Calculated properties

crystal	case	theory	remark	change in the same atom's Si 2p binding energy on introducing the defect [eV]
4H-SiC(11-20) with an overlayer of SiO2	Si atom (bonded to 3 O at 1.61 to 1.65 Å and 1 C at 1.82 Å; 1.3 Å from the defect's centre; 0.4 Å into the amorphous SiO2 from the interface) at a Si vacancy (charge -2; 0.7 Å into the 4H-SiC from the interface) in a stack	r2SCAN ΔSCF on HSE06 geometries	atoms' shifts narrowly missed their lab check; one small model of the interface; atoms move off their sites; not converged with the cell's size; the frozen core made Si's shifts 12% too large in test molecules	-0.09